Computed values

formula & symmetry & theory & ρ [g/cm³] & average nearest-neighbor distance [Å] & a [Å] & lattice parameter b [Å] & length of lattice vector c [Å] & conventional-cell β [deg] \\
\hline
Ga5Al2N5AsP & Cm & r2SCAN & 5.058 & 1.997 & 24.25 & 3.372 & 4.732 & 101.0 \\